DFT results

formula & space group & case & functional & remark & result \\
\hline
PtCuO$_4$ (platinum copper oxide) & I4$_1$md & - & rev-vdW-DF2 & - & average DOS within approximately ±0.4 eV of the Fermi level 0.742 states/eV per atom; spin polarization near E$_F$ -1.85 %; maximum local spin moment 0.168 μ_B \\
TiWB$_2$ (titanium tungsten boride) & Amm2 & - & DFT (PBEsol) & - & average DOS within approximately ±0.2 eV of the Fermi level 0.211 states/eV per atom \\
Ti5Pb3 & P63/mcm & +2.4% uniaxial strain along [0001], other dimensions held & DFT (PBEsol) & - & average DOS within approximately ±0.4 eV of the Fermi level 1.084 states/eV per atom; E(ε) − E(0) 6.201 meV atom⁻¹; uniaxial tensile stress (negative in compression) 4.464 GPa \\
In3Ga2Sb2As3 & Cm & - & HSE06 hybrid DFT & - & calculated band gap 0.3 eV \\
Sr$_2$YFeO$_6$ (strontium yttrium iron oxide) & Fm$\bar{3}$m & - & MACE-MPA-0+D3(BJ) (machine-learned potential) & without LO-TO splitting & highest-frequency Γ mode without LO–TO splitting 665 cm-1 \\
Mn2Fe3Ni2 & I4mm & -3% biaxial strain in the (110) plane & DFT (PBEsol) & doubtful: the cells may be in different spin or electronic states, so their differences needn't come from the stated change & total magnetic moment per atom 0.4 μB/atom \\
intermetallic Co$_2$InAg$_3$Al$_4$ & Amm2 & - & r2SCAN meta-GGA & - & total magnetic moment per atom 0.1 μB/atom \\
TaW5Mo4 & P4/mmm & +3% biaxial strain in the (001) plane & r2SCAN meta-GGA & - & cell volume per atom 17 Å³ per atom \\